Computed values

Task: estimate the RPBE result for KNa3Se2 (No. 115) (remark: doubtful: it includes the strain energy of another functional's geometry).
Answer: energy of mixing ΔE_mix (reference states: K2Se and Na2Se, both in space group Fm-3m) 36.30 meV per atom